Crystal & System & Method & Remark & Log10 of the reaction probability per collision (100 °C, high-pressure limit) & Log10 of the reaction probability per collision (200 °C, high-pressure limit) & Log10 of the reaction probability per collision (300 °C, high-pressure limit) & Log10 of the reaction probability per collision (400 °C, high-pressure limit) \\
\hline
the gas-phase ligand exchange NbBr5 + SiH2I2 → NbBr4I + SiH2BrI & - & transition-state theory with Eckart tunneling on ωB97M-V//ωB97X-D3(BJ) & not checked against measurements & -15.6 & -13.7 & -12.4 & -11.5 \\
the gas-phase abstraction Sc(Me-amd)Cp2 + OH → Sc(CH3NC(CH2)NCH3)Cp2 + H2O & Me-amd: N,N'-dimethylacetamidinate & transition-state theory with Eckart tunneling on ωB97M-V//ωB97X-D3(BJ) & not checked against measurements & -4.9 & -4.8 & -4.8 & -4.7 \\